{"compound": "α-GaN", "system": "calcium–fluorine complex (Ca_Ga–F_i), charge -2, atom: N with 3 Ga at 1.86 to 1.92 Å and 1 Ca at 2.29 Å, 2.3 Å from the defect", "method": "r2SCAN meta-GGA", "Bader charge of N (ground state) [e]": -1.67, "change in the Bader charge of N (from the perfect crystal) [e]": -0.06}
{"compound": "wurtzite AlN", "system": "potassium-for-aluminum substitution, charge state -2", "method": "r2SCAN meta-GGA", "Bader charge of N (mean over 4 atoms 2.4 Å from the defect's centre) [e]": -2.32, "Bader charge of Al (mean over 6 atoms 3.1 Å from the defect's centre) [e]": 2.39, "Bader charge of Al (mean over 6 atoms 3.2 Å from the defect's centre) [e]": 2.39, "Bader charge of N (one atom 3.2 Å from the defect's centre) [e]": -2.40, "Bader charge of Al (one atom 4.6 Å from the defect's centre) [e]": 2.42}